r2SCAN meta-GGA predicts that ErAcO3 [Pnma] (remark: 4f levels left out) has a computed bandgap energy of 5.07 eV. r2SCAN+rVV10 predicts that Sr2RhCu [R3m] has a Re(ε) at 633 nm of -0.19 and an ε_2 at 633 nm of 13. r2SCAN+U predicts that F6Li2MgV [R3] has an n-type DOS effective mass of 0.38 m0, an effective DOS N_c (T = 300 K) of 6e+18 cm^-3, a gap to the next-higher conduction band in the same spin channel of 0.87 eV, an absolute energy difference between the majority- and minority-spin conduction band edges of 0.37 eV, a valence-band density-of-states effective mass of 41 m0 and a hole effective density of states (Nv) at 300 K of 6.6e+21 cm^-3. r2SCAN meta-GGA predicts that Al7Cu16Zr6 [Fm-3m] has an EFG V_zz (Zr) of 7.35 ×10²¹ V/m², a Zr-site field-gradient asymmetry parameter of 0.00, a magnitude of e²qQ/h at the Zr site of 31.3 MHz and a maximum zirconium nuclear quadrupole resonance (NQR) frequency of 9.38 MHz. r2SCAN meta-GGA gives Sc2Se4Y [P2/m] an EFG V_zz (Y) of -2.16 ×10²¹ V/m² and an Y-site field-gradient asymmetry parameter of 0.17. r2SCAN meta-GGA predicts that Co5Ir [Amm2] has a density of states at the Fermi level with spin-orbit coupling of 0.80 per eV per atom and a binding energy per atom relative to free atoms (SOC included) of 4.89 eV atom⁻¹. r2SCAN meta-GGA predicts that C15 GdNi2 has a volume of 15.2 A^3/atom. r2SCAN meta-GGA predicts that CInNb2 [R-3m] has an electron occupation of the 4d subshell per niobium atom of 4.1, an E_F-referenced center of mass of the occupied Nb 4d partial DOS of -3.17 eV, an electron occupation of the 5s subshell per indium atom of 1.1, an E_F-referenced center of mass of the occupied In 5s partial DOS of -6.08 eV, an electron occupation of the 5p subshell per indium atom of 2.2 and an E_F-referenced center of mass of the occupied In 5p partial DOS of -3.33 eV. r2SCAN+rVV10 gives C14H10O5 [P-1] an energy above hull (E_hull) of 232 meV/atom, a cohesive energy of 5.34 eV atom⁻¹ and a density of 1.68 g cm⁻³. r2SCAN meta-GGA gives Ba5AgIn2 [I4/mcm] an electron count per formula unit in the interstitial region of 0.05. r2SCAN meta-GGA gives Ga2Ir2RhSnY3 [Amm2] an optical reflectivity R at 450 nm of 53 %, an optical reflectivity R at 550 nm of 46 %, an optical reflectivity R at 633 nm of 47 % and an optical reflectivity R at 650 nm of 51 %. r2SCAN meta-GGA gives AlCo4CuSe8 [F-43m] a volume of 18.2 A^3/atom.